First-principles data

When a Sn_Mg center in MgNi2AuN in No. 123 (site fraction 1/6) is calculated with PBEsol, the electronic density of states near the Fermi level (within about 0.4 eV) is 0.702 states/eV per atom.

When a Mn_Ti center (site 2 of 3) in Hf4Ti3C3N4 in No. 160 (Mn doping level: 16.7%) is calculated with r2SCAN, the electronic density of states near the Fermi level (within about 0.4 eV) is 0.286 states/eV per atom, the spin polarization near the Fermi level is 11.66 %, the total spin moment m_s of the cell is 4.626 μB and the largest single-site spin moment (m_max) is 4.108 μB.

We ran PBEsol on a S_P center (next to 3 Mo and 3 W) in TaW2MoP4 in No. 156 (site fraction 1/16) and found that its electronic density of states near the Fermi level (within about 0.4 eV) is 0.409 states/eV per atom.

We ran r2SCAN+rVV10 on a Cl_Se center (site 1 of 2) in Pd3CuSe6 in No. 146 (site fraction 1/24) and found that its electronic density of states near the Fermi level (within about 0.4 eV) is 0.436 states/eV per atom.

We ran HSE03 on L12 VPd3 (remark: not the ground state) and found that its electronic density of states near the Fermi level (within about 0.4 eV) is 0.843 states/eV per atom, its spin polarization near the Fermi level is 36.64 % and its largest single-site spin moment (m_max) is 2.163 μB.

We ran HSE06 on Sn substituting for Ge (next to 5 Ge, 2 Nb and 3 Ti) in TiNb2Ge6 in C222 (1 in 24) and found that its electronic density of states near the Fermi level (within about 0.4 eV) is 0.258 states/eV per atom.

We ran r2SCAN+SOC on a neutral Ge interstitial in Sr2Au4ZnGe3 in P-4m2 (30-atom cell) and found that its electronic density of states near the Fermi level (within about 0.4 eV) is 0.344 states/eV per atom.

When an Ir_Co center (8-fold site) in MnCo3Ga4 in No. 123 (site fraction 1/12) is calculated with PBEsol, the electronic density of states near the Fermi level (within about 0.4 eV) is 0.530 states/eV per atom, the spin polarization near the Fermi level is -5.65 %, the total spin moment m_s of the cell is 9.3 μB and the largest single-site spin moment (m_max) is 2.361 μB.

When PtSi2 in No. 58 is calculated with rev-vdW-DF2 (remark: doubtful: the k-mesh, or the interpolation on it, may be too coarse), the electronic density of states near the Fermi level (within about 0.4 eV) is 0.318 states/eV per atom.

When ScZrBi in No. 139 is calculated with PBEsol, the electronic density of states near the Fermi level (within about 0.4 eV) is 0.921 states/eV per atom.

We ran r2SCAN+rVV10 on Sn2Te in No. 11 and found that its electronic density of states near the Fermi level (within about 0.4 eV) is 0.121 states/eV per atom, its polycrystalline shear modulus in the Voigt-Reuss-Hill approximation is 15.01 GPa, its VRH Young's modulus is 38.51 GPa and its Poisson's ratio from the Hill-averaged bulk and shear moduli is 0.282.

We ran HISS on ScCo2Ga3 in No. 63 and found that its electronic density of states near the Fermi level (within about 0.4 eV) is 0.313 states/eV per atom.

When Mg2VO4 in Fd-3m is calculated with HSE06 (remark: doubtful: this method may have relaxed the cell to another structure than the given one), the electronic density of states near the Fermi level (within about 0.4 eV) is 0.000 states/eV per atom.

We ran PBEsol on a Vac_Ge^{0} center in Lu5Ge3O in No. 193 (36-atom host supercell) and found that its electronic density of states near the Fermi level (within about 0.4 eV) is 0.452 states/eV per atom.

We ran r2SCAN+SOC on a neutral Zr interstitial in Zr2Ga in P63/mmc (36-atom cell) and found that its electronic density of states near the Fermi level (within about 0.4 eV) is 0.810 states/eV per atom.

When V3Co in No. 223 is calculated with r2SCAN, the electronic density of states near the Fermi level (within about 0.4 eV) is 0.934 states/eV per atom.

When Y8P4Se3 in No. 12 is calculated with LDA, the electronic density of states near the Fermi level (within about 0.4 eV) is 0.386 states/eV per atom.

When Pd3TeSe3 in No. 8 is calculated with r2SCAN+SOC, the electronic density of states near the Fermi level (within about 0.4 eV) is 0.489 states/eV per atom.

We ran LDA on PuOsB4 in No. 65 (remark: not the ground state) and found that its electronic density of states near the Fermi level (within about 0.4 eV) is 0.891 states/eV per atom, its spin polarization near the Fermi level is 71.37 % and its largest single-site spin moment (m_max) is 4.081 μB.

We ran PBEsol on a Vac_Cu^{0} center in Y2Rh3Cu in No. 166 (24-atom host supercell) and found that its electronic density of states near the Fermi level (within about 0.4 eV) is 0.823 states/eV per atom.

We ran HSE06 on a Br_Se center (next to 3 Ta) in a sheet of VTaCSe2 (Br doping level: 5.56%) and found that its electronic density of states near the Fermi level (within about 0.4 eV) is 0.241 states/eV per atom.

We ran HSE06 on a neutral Rh-on-Ga antisite (12-fold site) in Rh2Ga5 in P-1 (28-atom cell) and found that its electronic density of states near the Fermi level (within about 0.4 eV) is 0.203 states/eV per atom.

When a Zn_Pd center (13-fold site) in Pd3Au2Al in No. 65 (Zn doping level: 5.56%) is calculated with r2SCAN+SOC, the electronic density of states near the Fermi level (within about 0.4 eV) is 0.291 states/eV per atom.

When Sc2Rh5ZnB2 in P4/mbm is calculated with SOGGA11, the electronic density of states near the Fermi level (within about 0.4 eV) is 0.367 states/eV per atom.